Simulation summary

crystal, symmetry, system, theory, remark, result
otherwise hydrogen-terminated Si(110) surface, -, "band of the scissor of SbH2 bonded to Si (one mode per cell) at the reacting site after the step SbH3(g) → SbH2* + H* (at two bonded surface atoms (bare Si and bare Si)), A_cell = 1.3 nm²", rev-vdW-DF2, the product may have lower forms, harmonic wavenumber 779 cm-1
sp²-bonded a-BN, -, one Ar atom, transition-state theory on r2SCAN on r2SCAN+rVV10 geometries, "not checked against measurements; the glass is a bond-switching model; uncertain by an order of magnitude or more; a real film may be far more permeable; in some cells counted from a lower form of the glass, or one of the path's saddles is unconfirmed, so the barrier may be too low", "median log10 gas permeability over 5 cells (mol·m⁻¹·s⁻¹·Pa⁻¹, dilute limit, 25 °C) -77.0; median log10 gas permeability over 5 cells (mol·m⁻¹·s⁻¹·Pa⁻¹, dilute limit, 200 °C) -53.7; median log10 gas permeability over 5 cells (mol·m⁻¹·s⁻¹·Pa⁻¹, dilute limit, 400 °C) -41.9"
bare TiSi2 (001) substrate (C54 phase), -, "C atom (bonded to 3 H and Si; one of 3 alike) of intact adsorbed SiHMe3, 0.64 nm⁻² coverage", PBEsol ΔSCF on r2SCAN+rVV10 geometries, "its lab check passed, but had no case like this; the thin slab distorts; the surface is metastable, as it has a lower form; at best metastable, as a reacted form is lower; the hole is probably overscreened in this small cell", "binding energy of the C 1s photoemission line (zero at the Fermi level, calibrated using one measured line) 284.97 eV"
the gas-phase dissociative electron attachment e⁻ + Ru(Me-amd)2(CO) → Ru(Me-amd)2⁻ + CO, -, "Me-amd: N,N'-dimethylacetamidinato", B2GP-PLYP-D3(BJ)//ωB97X-D3(BJ), not checked against measurements; the double hybrid and the other functionals disagree; spin-contaminated; an electronic state is unsure, 0 K thermochemical limit for the reaction 2.42 eV
OH-terminated a-Al2O3 (7.2 groups/nm²) following O–H* + Ru(tmm)(CO)3(g) → O–Ru(CO)3(tmm·H)*, -, "H2 adsorbed, slab cell with a surface area of 1.11 nm²", transition-state theory on r2SCAN+rVV10, not checked against measurements; one patch of a glass that a learned potential made; the precursor's own reaction is doubtful; the slab has a lower form, Arrhenius parameter E_a of molecular desorption at 250 °C 0.02 eV; log10(ν_des / s⁻¹) for desorption of the intact molecule at 250 °C 13.1; base-10 logarithm of the rate constant for desorption of the intact molecule in s⁻¹ at 150 °C 12.8; base-10 logarithm of the rate constant for desorption of the intact molecule in s⁻¹ at 250 °C 12.8; base-10 logarithm of the rate constant for desorption of the intact molecule in s⁻¹ at 350 °C 12.9; base-10 logarithm of the rate constant for desorption of the intact molecule in s⁻¹ at 450 °C 12.9
N_O in a-InGaZnO4 (cooling rate 3 K/ps), -, "charge -1, as a nitride ion, with N bonded to Ga at 1.85 Å, Zn at 1.93 Å, In at 2.11 Å, In at 2.20 Å", DFT-r2SCAN, a learned potential made the glass, "ω_max of the defect (harmonic, host fixed) 701 cm-1; Bader charge on that N atom -1.55 e"
monoclinic ZrO2, P21/c, "C on O's site next to F on O's site, charge -1, on the O site with 4 Zr at 2.15 to 2.27 Å and the O site with 3 Zr at 2.05 to 2.16 Å, atom: Zr with 5 O at 2.08 to 2.29 Å, 1 C at 2.12 Å and 1 F at 2.35 Å, 2.1 Å from the defect", r2SCAN ΔSCF, "such values missed their lab check, which had only other elements", Zr 3d core-level binding energy shift from the defect-free crystal -1.16 eV; initial-state contribution to the Zr 3d core-level shift relative to the perfect crystal -0.78 eV; ΔE_B(Zr 3d) due to final-state effects (vs. the pristine host) -0.38 eV
Al3Ni, Pnma, interstitial O, PBEsol + defect scattering theory, not checked against measurements, orientationally averaged specific residual resistivity (dilute limit) 25.8 μΩ cm per at.%